formula & space group & system & method & remark & result & experiment \\
\hline
Li$_{2}$TaNbO$_{6}$ & R-3 & at 2 GPa & DFT-PBEsol & - & lattice parameter a 5.140 Å; c 13.68 Å; ρ$_{calc}$ 6.105 g/cm3; average distance from each atom to its closest neighbor 1.973 Å; shortest Ta nearest-neighbour distance 1.979 Å; longest Ta–X distance (X = first-shell neighbor) 1.979 Å & - \\
CuPbAlAs2 & Pmmm & - & DFT-PBE & doubtful & DOS(E$_{F}$) 0.310 states/eV per atom & - \\
SnBiSbSe4 & - & sheet & HSE06@PBE & doubtful & E$_{vac}$ − E$_{CBM}$ 4.82 eV & - \\
BaPb$_{2}$As$_{2}$O$_{8}$ & P1 & - & DFT-PBE & - & cell volume per atom 16.5 A^3/atom & - \\
HfZrCrN$_{3}$ & P3m1 & on the lattice of HfZrTiN3 & r2SCAN+rVV10 & - & calculated VBM–CBM gap 0.00 eV & - \\
WMoSi$_{4}$ & P2 & - & RPBE & doubtful: it includes the strain energy of another functional's geometry & formation energy -0.33 eV per atom & - \\
CuInTe2 & I-42d & +1.5% biaxial strain in the (110) plane & PBE+D4 & - & strain energy 3.584 meV/atom; average in-plane normal stress (+ tensile, − compressive) 1.218 GPa & - \\
Ag$_{2}$CoSnO$_{4}$ & C2/m & spins alternating (001) planes & PW91+U & doubtful: it includes the strain energy of another functional's geometry & total energy with respect to the ferromagnetically initialised solution -4.03 meV per Co atom & - \\
Cd3HgS3Se & P3m1 & +3.6% shear strain between [1-100] and [11-20] & DFT-HSE06 & - & calculated VBM–CBM gap 0.62 eV & - \\
CSi$_{9}$ & R3m & - & RPBE & doubtful: it includes the strain energy of another functional's geometry & formation energy 0.20 eV per atom & - \\
YInN$_{2}$ & P4/nmm & - & GLLB-SC & - & calculated VBM–CBM gap 1.73 eV & - \\
PtNiSi$_{2}$ & Pmn2$_{1}$ & at 3 GPa & DFT-PBE & - & density of electronic states g(E) within roughly 0.2 eV on either side of the Fermi level 0.291 states/eV per atom & - \\
ZnNi$_{2}$O$_{4}$ & Cmcm & - & DFT (LDA) & not the ground state; doubtful & cell volume per atom 8.5 A^3/atom & - \\
Hg$_{2}$Cd & I4/mmm & - & DFT-PBEsol & doubtful & c 8.719 Å; average distance from each atom to its closest neighbor 2.906 Å & a = 3.965, c = 8.607 Å (C11b) \\
AgCu2AuSn2 & I4mm & - & optB88-vdW & - & density of electronic states g(E) within roughly 0.2 eV on either side of the Fermi level 0.337 states/eV per atom & - \\
MgSn$_{5}$O$_{6}$ & P4mm & +1.5% biaxial strain in the (001) plane & vdW-DF-cx & - & hole effective mass (harmonic mean over directions) 1.775 m_0 & - \\